r2SCAN meta-GGA run on RhY2Si2 (C2/m, no. 12) finished: ρ = 5.70 g/cm3, signed distance to the hull of all other phases (positive above) = -4 meV per atom, atomisation energy per atom = 5.64 eV atom⁻¹, DOS at EF = 0.40 per eV per atom
r²SCAN+rVV10 run on Ga2GeTe (I-42d, no. 122) finished: me* = 0.06 m₀
r2SCAN meta-GGA run on Cu2ZrSe2S (C2/m) finished: average volume per atom = 20.5 Å³ per atom
r2SCAN meta-GGA run on Bi2Pd3As (Cmc21, no. 36), (310) facet finished: WF = 4.38 eV
r2SCAN meta-GGA run on Rh16W7O48Cl (Fmmm, no. 69) finished: formation energy per atom = -1.36 eV atom⁻¹
r²SCAN+rVV10 run on SbSe (P-3m1) finished: ρ = 5.93 g/cm3, signed distance to the hull of all other phases (positive above) = 20 meV per atom, atomisation energy per atom = 2.95 eV atom⁻¹, DOS at EF = 0.03 per eV per atom
r²SCAN+rVV10 run on TlZnAsO4 (P21) finished: K0 = 46 GPa
r2SCAN meta-GGA run on SnLu4N3 (P63/mmc, no. 194) finished: formation energy per atom = -1.70 eV atom⁻¹